Computed values

We ran r²SCAN on Ir1 La1 Zn11 (C2/m, monoclinic) and found that its permittivity at 633 nm (ε1) is -6.1 and its permittivity at 633 nm (ε2) is 21.
We ran r²SCAN on A15 Nb3Pb (Pm-3n) and found that its permittivity at 633 nm (ε1) is -0.05 and its permittivity at 633 nm (ε2) is 27.
We ran r²SCAN on Bi1 Pd6 Pt1 (P4/mmm, tetragonal) and found that its permittivity at 633 nm (ε1) is -8.3 and its permittivity at 633 nm (ε2) is 21.
When Si2 Y3 (Immm, orthorhombic) is calculated with r²SCAN, the permittivity at 633 nm (ε1) is 4.0 and the permittivity at 633 nm (ε2) is 16.
We ran r²SCAN on Al2 Au4 Ba3 Zn2 (P-3m1, trigonal) and found that its permittivity at 633 nm (ε1) is -6.8 and its permittivity at 633 nm (ε2) is 13.
When Al3 Ir1 Sc2 (R-3m, rhombohedral) is calculated with r²SCAN, the permittivity at 633 nm (ε1) is -3.5 and the permittivity at 633 nm (ε2) is 17.
We ran r²SCAN on As1 Ce1 Pd1 (P63/mmc, hexagonal) and found that its permittivity at 633 nm (ε1) is 7.3 and its permittivity at 633 nm (ε2) is 23.
When Sc2Ir3Si5 (Ibam) is calculated with r²SCAN, the permittivity at 633 nm (ε1) is 7.1 and the permittivity at 633 nm (ε2) is 15.